Computed values

formula, system, method, remark, initial-state O 1s core-level shift (CLS) from the mean O binding energy in the defect-free film [eV], initial-state oxygen 1s core-electron binding energy minus that of the same atom without the defect [eV]
amorphous In-Ga-Zn-O (In:Ga:Zn = 5:1:3), "O atom (bonded to 2 In, 1 Ga and 1 Zn; 3.62 Å from the defect) at interstitial H (charge -1; as a hydroxyl; nearest metals Ga at 2.4 Å, Ga at 2.5 Å, In at 2.6 Å, Zn at 3.0 Å and In at 3.1 Å)", r²SCAN, "not checked against measurements; a learned potential made the glass; it may ionize in a larger cell; metals trap two of the electrons, and in HSE06 such forms are almost never as stable as charge +1; includes a lasting rearrangement of the glass; without the cell's charged background, about 0.2 eV higher per unit of positive charge; with the core hole its sign may differ", 0.15, 0.18
amorphous InGaZnO₄ with a low mass density of 5.53 g cm⁻³, "O atom (bonded to 2 In and 1 Zn; 2.84 Å from the defect) at an O vacancy holding two H (charge +2; as one H on metal and a hydroxyl; the missing O was bonded to 1 In, 1 Ga and 1 Zn; nearest metals Zn at 1.9 Å, In at 2.1 Å, Ga at 2.7 Å, Zn at 3.4 Å and Zn at 3.4 Å)", r²SCAN, "not checked against measurements; a learned potential made the glass; without the cell's charged background, about 0.2 eV higher per unit of positive charge; with the core hole its sign may differ", -0.47, 0.12
amorphous In-Ga-Zn-O (In:Ga:Zn = 5:1:6), "O atom (bonded to 2 In and 1 Zn; 3.68 Å from the defect) at an O vacancy holding two H (charge +2; as one H on metal and a hydroxyl; the missing O was bonded to 2 In and 1 Ga; nearest metals Ga at 1.7 Å, In at 2.1 Å, Zn at 3.2 Å, In at 3.3 Å and Zn at 3.4 Å)", r²SCAN, "not checked against measurements; a learned potential made the glass; without the cell's charged background, about 0.2 eV higher per unit of positive charge; with the core hole its sign may differ", -0.56, 0.13
amorphous In-Ga-Zn oxide (In:Ga:Zn = 1:1:4), "O atom (bonded to 1 Ga and 2 Zn; 2.86 Å from the defect) at interstitial H (charge -1; as H on metal; nearest metals Zn at 1.6 Å, Zn at 1.9 Å, Zn at 2.6 Å, Zn at 2.8 Å and Zn at 2.9 Å)", r²SCAN, "not checked against measurements; a learned potential made the glass; usually not the lowest form at this charge; includes a lasting rearrangement of the glass; without the cell's charged background, about 0.2 eV higher per unit of positive charge; with the core hole its sign may differ", -0.25, -0.10